{"formula": "Zr₂RhAu₃", "sg": "P4mm, No. 99", "xc": "r2SCAN", "surface energy of the lowest termination of the easiest face [J/m²]": 1.11, "work function of the lowest termination of the easiest face [eV]": 4.47}
{"formula": "Co₃Pb₅Ge(001) surface", "sg": "C2/m, No. 12", "xc": "r2SCAN", "surface energy [J/m²]": 0.58}